Relaxed structures from a DFT study of gaseous Zr(GeH3)(NMe2)3; name: tris(dimethylamido)(germyl)zirconium

They can include metastable forms and fragments. An ion may have rearranged or come apart. Learned potentials proposed many of the starting structures.

The neutral form of Zr(GeH3)(NMe2)3 (6 C, 1 Ge, 21 H, 3 N and 1 Zr atoms, singlet), relaxed in ωB97X-D3(BJ):
32
pbc="F F F"
Zr -0.059 -0.106 -0.034
Ge -1.353 -2.426 -0.755
H -0.863 -3.709 -0.027
H -1.241 -2.805 -2.259
H -2.886 -2.433 -0.498
C 3.063 -0.234 -0.82
N 1.903 -0.581 -0.03
C 2.176 -1.556 1.014
H 3.864 0.206 -0.195
H 3.488 -1.119 -1.333
H 2.793 0.508 -1.588
H 2.899 -1.179 1.762
H 2.566 -2.505 0.601
H 1.244 -1.813 1.556
C -0.007 0.833 -2.737
N -0.56 1.238 -1.455
C -1.354 2.444 -1.517
H -0.798 0.648 -3.487
H 0.693 1.585 -3.148
H 0.553 -0.117 -2.634
H -0.758 3.305 -1.874
H -2.218 2.33 -2.2
H -1.741 2.698 -0.518
C -0.267 0.377 3.145
N -0.784 0.344 1.796
C -2.199 0.665 1.702
H -0.789 -0.348 3.8
H -0.381 1.379 3.6
H 0.805 0.129 3.148
H -2.821 -0.036 2.29
H -2.42 1.695 2.042
H -2.546 0.584 0.653

The cation of Zr(GeH3)(NMe2)3 (6 C, 1 Ge, 21 H, 3 N and 1 Zr atoms, charge +1, doublet), relaxed in ωB97X-D3(BJ):
32
pbc="F F F"
Zr 0.482 0.6 0.354
Ge -1.1 -1.349 -0.788
H -0.753 -2.673 -0.091
H -0.755 -1.382 -2.284
H -2.56 -0.941 -0.546
C 2.369 -1.421 0.895
N 1.902 -0.67 -0.268
C 2.455 -1.156 -1.52
H 2.065 -2.482 0.851
H 3.467 -1.371 0.987
H 1.953 -0.995 1.831
H 2.196 -2.219 -1.672
H 3.555 -1.07 -1.526
H 2.054 -0.584 -2.368
C 0.49 1.885 -2.153
N -0.454 1.676 -1.057
C -1.795 2.141 -1.363
H 0.569 2.954 -2.41
H 1.507 1.551 -1.865
H 0.201 1.323 -3.059
H -1.8 3.226 -1.569
H -2.19 1.625 -2.256
H -2.476 1.941 -0.526
C -0.779 -1.152 2.773
N -0.625 0.016 1.925
C -1.667 1.018 2.136
H -1.756 -1.636 2.593
H -0.729 -0.875 3.84
H 0.008 -1.89 2.565
H -2.67 0.628 1.888
H -1.673 1.371 3.181
H -1.49 1.909 1.501

The anion of Zr(GeH3)(NMe2)3 (6 C, 1 Ge, 21 H, 3 N and 1 Zr atoms, charge -1, doublet), relaxed in ωB97X-D3(BJ):
32
pbc="F F F"
Zr -0.14 -0.459 0.058
Ge -1.87 -2.506 -0.641
H -1.875 -3.939 0.025
H -2.024 -2.953 -2.15
H -3.367 -2.096 -0.349
C 2.423 -1.582 1.092
N 1.88 -0.968 -0.094
C 2.824 -0.887 -1.177
H 2.814 -2.607 0.909
H 3.256 -0.994 1.543
H 1.64 -1.676 1.871
H 3.199 -1.886 -1.495
H 3.721 -0.281 -0.912
H 2.35 -0.414 -2.052
C -1.559 0.862 -2.54
N -0.541 0.881 -1.519
C 0.21 2.113 -1.554
H -2.289 1.699 -2.432
H -1.132 0.952 -3.566
H -2.124 -0.082 -2.499
H 0.742 2.265 -2.523
H -0.428 3.015 -1.401
H 0.979 2.121 -0.76
C 0.169 1.094 2.855
N -0.673 0.558 1.822
C -2.057 0.93 1.98
H -0.102 0.719 3.869
H 0.124 2.207 2.911
H 1.223 0.819 2.676
H -2.505 0.532 2.918
H -2.206 2.034 1.99
H -2.661 0.528 1.145
